{"formula": "TiFeSb", "sg": "No. 216", "xc": "PBEsol+DMFT at 600 K with a fixed double counting", "magnetic ions' share of the states at the poorer edge of the gap by DMFT, taken as 0 if there is no gap or a wide band sets it [%]": 0.00, "mean lasting moment of the Fe atoms by DMFT [μB]": 0.97}
{"formula": "CaZnPb", "sg": "No. 194", "xc": "r²SCAN", "volume [Å³/atom]": 26.1}
{"formula": "Ti3GeN2", "sg": "P63/mmc", "xc": "r²SCAN", "shear modulus [GPa]": 124.6, "Young's modulus [GPa]": 312}
{"formula": "YCo2In", "sg": "No. 51", "xc": "r²SCAN", "remark": "the magnetic order is undecided", "largest atomic moment [μB]": 1.92, "magnetisation [T]": 0.00, "size of the spin polarisation at Fermi level [%]": 0.00, "lead of parallel spins over the best other order [meV per magnetic atom]": -2}
{"formula": "BaSiO3 (barium metasilicate)", "sg": "No. 2", "xc": "r²SCAN", "net magnetic moment [μB/atom]": 0.00}
{"formula": "MgBe2P2", "sg": "No. 164", "case": "(0001) face", "xc": "r²SCAN", "ionization energy [eV]": 4.77}
{"formula": "PbGaO(BO3)", "sg": "No. 62", "xc": "r2SCANh", "calculated band gap [eV]": 4.39}
{"formula": "FeGa3 (iron trigallide)", "sg": "No. 136", "xc": "r²SCAN", "bulk modulus [GPa]": 118}